Computed values

| Formula | Space group | Theory | net magnetization [μB/atom] |
|---|---|---|---|
| Rb4CaNp3O12 | Im-3m | r2SCAN+U | 0.0 |